| Compound | Case | Method | Shortest nonbonded distance from Cl of the adsorbed species to H of the substrate surface [angstrom] | Largest-magnitude change in B-Cl bond length on adsorption (signed) [angstrom] |
|---|---|---|---|---|
| BCl3 adsorbed on diamond(111), with one H on each top C atom | coverage 1.14 per nm², intact | r2SCAN+rVV10 | 3.01 | 0.001 |
| BCl₃ on the fully Ge–H terminated Ge(111) surface | adsorbed as the whole molecule, 0.80 per square nanometre | r2SCAN+rVV10 | 3.12 | 0.001 |